First-principles data

amorphous SiO2 with 4.1 OH/nm², reaction O-H* + Hf(NMe2)4 → O-Hf(NMe2)3* + HNMe2 (Hf(NMe2)4 = tetrakis(dimethylamido)hafnium) at a full inhibitor layer of bis(dimethylamino)dimethylsilane (bound by SiMe2(NMe2)2 + H* → SiC4H12N* + C2H7N; 2.1 per nm²), 1.45 nm² cell, gas at 10 Pa / transition-state theory on HSE06-D3(BJ)//r²SCAN+rVV10 (remark: not checked against measurements; one patch of a glass that a learned potential made; the slab has a lower form; with estimated vibrations) / Arrhenius activation energy of the surface reaction starting from the adsorbed state at 250 °C 0.63 eV / log10 k_fwd (k_fwd in s⁻¹, adsorbed reactant) at 250 °C 5.2 / log10 of the reverse rate constant in s⁻¹ at 250 °C 3.9 / log10 of the reaction probability per surface collision at 250 °C -7.6